First-principles data

AgLiPd2Zr2 (Amm2, no. 38) by HISS => volume 17.6 Å³ per atom
Nb2HfO4 (I41/amd, no. 141), constrained to the HfV2O4 lattice by DFT (LDA) => density of states within about 0.4 eV of the Fermi level 0.283 states/eV per atom
Cu2Ge4Sb5As (Cm) by DFT-PBEsol => volume 26.4 Å³ per atom
AuPtCa2P2 (P-6m2, no. 187), +4.5% biaxial strain parallel to (001) by PBEsol+SOC => density of states within about 0.2 eV of the Fermi level 0.276 states/eV per atom
Hf2GeSb3 (P-4m2, no. 115) by DFT (LDA) => volume 21.4 Å³ per atom
Ga5P3As2 (Cm) by DFT-PBEsol => shortest distance from P to its first shell of neighbours 2.350 Å, longest distance from P to its first shell of neighbours 2.370 Å
ZnMgSe2 (Pmc21, no. 26) by PET-MAD-S 1.6 (machine-learned potential) (remark: without LO-TO splitting) => highest zone-center phonon 297 cm⁻¹
AlAgAu2 (P4/mmm, no. 123) by SevenNet-l3i5 (machine-learned potential) (remark: doubtful: it relaxed to a cell whose proportions differ from the given one's by over 8%) => formation energy -0.26 eV per atom